DFT results

Calculations on Ni₃Ir₃ZrHf in Pmmm (superlattice with 2/2 periodicity) with MACE-MPA-0 (machine-learned potential) yield a formation energy of -0.62 eV/atom.
Calculations on Zn₂YLaAs₂O₂ in P2₁/m (superlattice with 2/2 periodicity) with PBEsol yield an electron effective mass of 0.24 m_e.
Calculations on Ir₂CaSrO₆ in Amm2 (superlattice with 1/1 periodicity) with HSEsol yield a density of states within about 0.4 eV of the Fermi level of 0.245 states/eV per atom.
Calculations on Pd4Au in Immm with MACE-MPA-0 (machine-learned potential) yield a shear modulus (Hill average) of 44.31 GPa, a Young's modulus (Hill average) of 120.5 GPa, a highest zone-centre vibration of the computed cell of 175.2 cm⁻¹, a Poisson's ratio (Hill average) of 0.359, a longitudinal speed of sound in a polycrystal of 3.957 km/s and a transverse speed of sound in a polycrystal of 1.854 km/s.
With PBEsol+DMFT, we obtain for VNbSe₄ in R3m (superlattice with 2/2 periodicity) a largest lasting moment of a d shell in the paramagnet of 0.679 μB, a largest instantaneous moment of a d shell of 1.950 μB and a mass enhancement of the quasiparticles of 1.488.
With PBEsol, we obtain for WZnN₂ in P6₃mc a density of states within about 0.4 eV of the Fermi level of 0.055 states/eV per atom.
Calculations on SrS₃ (strontium trisulfide) in Aea2 with LDA (remark: doubtful: it includes the strain energy of another functional's geometry) yield a formation energy of -1.17 eV/atom.
Calculations on Cs5KSbAs in P3m1 (2 + 2 superlattice) with r2SCAN yield a density of 3.704 g/cm³, a mean distance to the nearest neighbour of 3.740 Å, a lattice constant a of 6.327 Å, a lattice constant c of 23.29 Å, a mean distance from As to its 11 nearest neighbours of 3.928 Å and a mean distance from Sb to its 11 nearest neighbours of 3.989 Å.
Calculations on ZnFrAs in P6̄m2 with HSE12s yield a calculated band gap of 0.67 eV.
Calculations on SnPt₅ in Cmmm with PET-OMat-S (machine-learned potential) yield a bulk modulus of 207 GPa.
With MACE-MPA-0 (machine-learned potential), we obtain for Ga₂Ru₂Cr in I4/mmm a formation energy of -0.12 eV/atom.
With WC, we obtain for CuCo₄Fe₃ in P4/mmm a density of states within about 0.4 eV of the Fermi level of 0.747 states/eV per atom, a spin polarisation near the Fermi level of -33.75 % and a largest spin moment on one atom of 2.682 μB.